DFT results

formula  system  theory  remark  avg. reaction energy, zero to current coverage [eV]
initially bare Rh(111), after adsorbing 8.0 Br per nm²  reaction HBr(g) → Br(surface) + 1/2 H2(g), 0.75 nm² cell  rev-vdW-DF2//r2SCAN+rVV10  r2SCAN+rVV10 missed its lab check; r2SCAN+rVV10's magnetism here may be an artefact  -1.17